r²SCAN predicts that Sn-site Ga (GaSn) in SnHf₂GeO₈ in Cmm2, No. 35 (1 of 4 replaced) has a substitution energy E_sub of 1.60 eV. r²SCAN predicts that the (110) surface of TaCuZn2 in P4mm (5.9 Å film) has a calculated E_g of 0.00 eV. PBEsol predicts that Ni substituting for Pt (14-fold site) in Mg4Pt3 in R-3m (1 in 12) has a density of states N(E) averaged over approximately E_F ± 0.4 eV of 0.342 states/eV per atom. DD-r2SCANH predicts that SnMnAgTlBr₆ in R3, No. 146 has a calculated E_g of 3.54 eV. HSE06 predicts that thorium monoantimonide (ThSb) in Pm3̄m, No. 221 has a calculated E_g of 0.00 eV. HSE06 gives the (100) surface plane of Sn₂Ta in Fddd, No. 70 (d_slab = 4.2 Å) a density of states N(E) averaged over approximately E_F ± 0.2 eV of 0.648 states/eV per atom. r²SCAN predicts that a neutral vacant Ca site (VCa) (13-fold site) in AgAuCa₆ in I4/mmm, No. 139 (32 atoms/cell) has a density of states N(E) averaged over approximately E_F ± 0.4 eV of 0.856 states/eV per atom. HSE06 gives Bi-site Ge (GeBi) in Al₂Bi₂BaO₇ in R32, No. 155 (1 of 8 replaced) a lattice parameter a of 5.504 Å, a c of 24.28 Å, a mean distance between the dopant and its 3 nearest neighbours of 1.768 Å and a change in average atomic volume of -0.707 %.